Computed values

PBEsol on HSE06 geometries predicts that the Nb$_{Hf}$–V$_{O}$ complex in monoclinic HfO$_{2}$ (P2$_{1}$/c, no. 14) (Q = -1, S = 1, O site, CN 4, avg. d(O–Hf) = 2.20 Å, ~C1) has a combined contribution of all hafnium atoms to the net spin magnetisation of 0.23 electrons, a combined contribution of all niobium atoms to the net spin magnetisation of 1.29 electrons and a combined contribution of all oxygen atoms to the net spin magnetisation of 0.47 electrons.